Computed values

We ran ωB97M-V//PBE0-D3(BJ) on the gas-phase reaction Y(OEt)3 → Y(OEt)2 + OEt (remark: not checked against measurements) and found that its bond dissociation enthalpy at 298 K is 458.9 kJ/mol, its Gibbs energy of reaction at 298 K and 1 bar is 412 kJ/mol, its Gibbs energy of reaction at 500 K and 1 bar is 376 kJ/mol and its Gibbs energy of reaction at 700 K and 1 bar is 341 kJ/mol.

We ran ωB97M(2)//PBE0-D3(BJ) on the gas-phase reaction AgCl(N2) → AgCl + N2 (remark: not checked against measurements) and found that its bond dissociation enthalpy at 298 K is 52.9 kJ/mol.

When the gas-phase reaction GeCl3(NCO) → GeCl3 + NCO is calculated with ωB97M-V//PBE0-D3(BJ) (remark: not checked against measurements), the bond dissociation enthalpy at 298 K is 374.0 kJ/mol, the Gibbs energy of reaction at 298 K and 1 bar is 326 kJ/mol, the Gibbs energy of reaction at 500 K and 1 bar is 292 kJ/mol and the Gibbs energy of reaction at 700 K and 1 bar is 258 kJ/mol.

We ran PBE0-D3(BJ) on the gas-phase reaction Zn(acnac)2 → Zn(acnac) + acnac (acnac: 4-methylamino-3-penten-2-onato) (remark: not checked against measurements) and found that its bond dissociation enthalpy at 298 K is 395.3 kJ/mol and its reaction entropy at 298 K and 1 bar is 213 J/(mol K).